Simulation summary

[SevenNet-l3i5 (machine-learned potential)] rhombohedral ScBi2TiO6 (space group R3): lowest zone-centre optic mode frequency (negative when imaginary) = 56.84 cm⁻¹
[GGA-PBEsol] orthorhombic Hf2Au3Al3 (space group Amm2), in the Hf2Au3Ga3 lattice: ⟨dNN⟩ = 2.780 Å, mean Al-site bond distance (CN = 12) = 2.898 Å
[DFT-LDA] trigonal MnSnN2 (space group P3m1), (0001)-plane biaxial strain: -1.5%: highest spin magnetic moment among all atomic sites = 1.950 Bohr magnetons
[GW (G0W0 from PBE)] cubic LiMgF3 (space group Pm-3m): calculated direct band gap = 10.47 eV
[MACE-MPA-0 (machine-learned potential)] trigonal AlCu2InO4 (space group P-3m1): K0 = 130 GPa
[rSCAN] hexagonal Bi2InGaO6 (space group P-6m2): calculated direct band gap = 2.300 eV
[r²SCAN] calcite-type GaBO3 (space group R-3c), +3% biaxial strain in the (10-10) plane: calculated electronic band gap = 4.4 eV
[GGA-PBEsol] monoclinic NbMoPt2 (space group Pm): calculated electronic band gap = 0.0 eV
[GGA-PBEsol] tetragonal CuIn2Te4 (space group I-4), (100)-plane biaxial strain: +1%: mean density of states in a window of roughly ±0.2 eV centred on EF = 0.518 states/eV per atom, energy difference ΔE with respect to the unstrained lattice = 0.509 meV/atom, mean in-plane normal stress in the tension-positive convention = 0.340 GPa
[DFT-LDA] TaNbN2 (space group Pmm2), Pmm2 order with 33% unlike pairs: mean density of states in a window of roughly ±0.4 eV centred on EF = 0.096 states/eV per atom, total energy with respect to the Pmm2 configuration with 17% unlike-atom pairs = -1.293 meV/atom
[PET-OMat-S (machine-learned potential)] HfTiV2O8 (space group Pm): lowest zone-centre optic mode frequency (negative when imaginary) = 22.93 cm⁻¹
[GGA-PBEsol] monoclinic HZO (space group P21), (010)-plane biaxial strain: +2.4%: mean atomic volume = 12 Å³/atom